Simulation summary

Task: estimate the r²SCAN result for Ag$_2$In$_2$Se$_3$Te (space group C2).
Answer: a-axis lattice constant 13.55 angstrom, unit cell dimension b 6.212 angstrom and c 6.280 angstrom

Q: What does r²SCAN give for Ag$_\text{Zn}$ (site 5 of 5) in CdZn$_5$S$_2$Se$_4$ (space group P1) (1 in every 10 substituted) (remark: doubtful)?
A: The net spin magnetisation per cell is 0.358 μB and the maximum local spin moment is 0.077 μB.